According to r2SCAN meta-GGA, Ca2PtAu (space group Amm2) has a computed E$_{gap}$ of 0.00 eV.
At the HSE06 hybrid DFT level, Pb1 S1 Se1 Zn1 (space group P3m1, trigonal) shows a computed minimum direct band gap of 2.025 eV.
At the GGA-PBEsol level, Ca2 O8 Zr3 (space group C2/m, monoclinic) shows an electron effective mass m* of 1.04 m₀.
According to SOGGA11, ordered Zn$_{0.5}$Hg$_{0.5}$Se (space group P3m1, trigonal) has an average volume per atom of 28.2 Å^3/atom.
According to r2SCAN meta-GGA, silver aluminium telluride (space group I$\bar{4}$2d, tetragonal) (under uniaxial strain of +1.6% in the [110] direction) has a static dielectric constant ε$_0$ of 9.6.
According to PET-OMAD-S (machine-learned potential), Ag3AuAl4 (space group I4mm) (remark: doubtful: the cell and its end members may not have kept one structure) has a mixing enthalpy with respect to P4/nmm AuAl and P4/nmm AgAl of 2.229 meV atom⁻¹.
At the r2SCAN meta-GGA level, Au2 Cd1 Sn1 (space group Pm, monoclinic) shows an E$_f$ of -0.15 eV/atom.
At the r2SCAN meta-GGA level, Mg1 Mo1 Pt6 (space group P4/mmm, tetragonal) shows an E$_f$ of -0.48 eV/atom.
At the DFT-LDA level, In4NP2As (space group R3m) (at 2 GPa) shows a D(E) averaged from about 0.2 eV below to about 0.2 eV above E$_F$ of 0.083 states/eV per atom.
At the SevenNet-l3i5 (machine-learned potential) level, Cu2 Mg1 O4 Si1 (space group C2/m, monoclinic) shows an average volume per atom of 10.5 Å^3/atom.
According to TASK, Au2 Ga2 S3 Se1 (space group Cm, monoclinic) has a direction-averaged hole mass m$_h$ (harmonic mean) of 0.582 m₀.
At the HSE06 hybrid DFT level, Cs2PdSe2 (space group Immm) (on the lattice of Cs2PdS2) shows an average distance from each atom to its closest neighbor of 2.881 Å and a mean Se-site bond distance (CN = 2) of 2.461 Å.